Simulation summary

Task: estimate the PBE+D3(BJ) result for AsPN2Cl4 (Cm).
Answer: formation energy -0.3 eV per atom